Computed values

Ti₅Si₃ [P6₃/mcm, no. 193], interstitial N (Nᵢ) diffusion, N surrounded by 2 Si and 3 Ti at the rate-determining saddle point for three-dimensional diffusion | r2SCAN meta-GGA | partial charge on nitrogen from Bader analysis: -1.98 e | nitrogen atomic volume V from Bader partitioning: 11.4 Å3